| Crystal | Symmetry | System | Functional | Ionization potential [eV] | measured |
|---|---|---|---|---|---|
| MoTe2 | - | sheet | SCAN | 4.99 | - |
| rock-salt SrSe(110) | Fm-3m | 11.0 Å thick film | HSE06@PBE | 4.63 | - |
| rutile HfO2(001) | P42/mnm | 8.0 Å thick film | DFT-LDA | 5.49 | - |
| ordered In0.5Ga0.5As | - | (100) slab, film thickness ca. 12 Å, Miller–Bravais indices {11-20} in the underlying hexagonal lattice | HSE06 hybrid DFT | 5.37 | - |
| Ge1 S2 | P42/nmc | atomically thin sheet, 4L | r2SCAN meta-GGA | 5.90 | - |
| Cd3Hg2S4Se | R3m | (11-20) surface, 4.2 Å film | PBEsol+D3 | 5.70 | - |
| 2H-SiC(10-10) | - | 10.7 Å thick hydrogen-passivated film | DFT (PBE) | 4.98 | - |
| O2 Ti1(010) | Pnma | 3.8 Å thick film | PBE+U | 7.58 | O2 Ti1 (phase not stated): ionisation energy = 7.3 eV |
| Be1 S2 Te1 Zn2(010) | Imm2 | 7.8 Å thick film | DFT (PBE) | 4.87 | - |
| ordered InP0.5As0.5(11-20) | R3m | 6.4 Å thick film | PW91 | 5.11 | - |
| ordered HgSe0.5Te0.5(11-20) | P3m1 | 4.6 Å thick film | SCAN | 5.52 | - |
| Ba1 O6 Ta2(100) | Pbam | 12.2 Å thick film | DFT (PBE) | 5.57 | - |
| InGaAlAs3 | P3m1 | (11-20) surface, 10.3 Å film | revPBE | 4.85 | - |
| rock-salt CaTe(110) | Fm-3m | 4.5 Å thick film | DFT-LDA | 4.94 | - |
| Ga1 O4 Ta1(110) | I41/amd | 9.1 Å thick film | HSE06@PBE | 8.82 | - |
| CdMnBr4 | - | sheet | DFT (PBEsol) | 5.99 | - |